At the phonons at Γ and the response to a field (r2SCAN) level, Li3CuS2 (P-4m2) (temperature: 300, bands: hse06, carriers: holes, doping: 19) shows a low-frequency dielectric constant used as input to AMSET of 8.7 and a polar phonon effective energy ħω_eff of 44 meV.

According to at 0 K, LDA, Li3Al2Nb3O12 (R3) has a largest linear electro-optic coefficient at constant strain of 20.05 pm/V, a largest n³r at constant strain of 248.2 pm/V and a maximum clamped n³r/ε (ε along the applied field) of 6.43 pm/V.

At the r2SCAN meta-GGA level, Tl3AsO4 (P63) shows a hole effective mass in the heaviest direction of 2.40 mₑ, a separation ΔE between the top valence band and the next lower band at the hole band edge of 0.23 eV, a smallest splitting between the lowest and next conduction bands near the conduction band minimum of 0.65 eV, a minimum splitting between the top two valence bands near the VBM of 0.01 eV, a splitting between the spin-up and spin-down conduction band minima of 0.00 eV and a splitting between the spin-up and spin-down valence band maxima of 0.00 eV.

According to a learned potential, Reuss's bound at 300 K, on a structure that the potential relaxed and DFT didn't, CaPdHg2In2 (Pmma) has a MLFF Reuss bound on the bulk modulus at room temperature of 64.3 GPa.